First-principles data

## monoclinic hafnia, point defect Na<sub>Hf</sub>, spin state with total moment 3 μB for defect charge +2 and 2 μB for defect charge +1
DFT-r2SCAN results
remark: the spin is unsure; the same atoms are lower as another defect; one charge would lose its carrier to a band
ΔQ (+2/+1): 2.93 amu^½ Å
largest shift in atomic position between the relaxed +2 and +1 charge states: 0.16 Å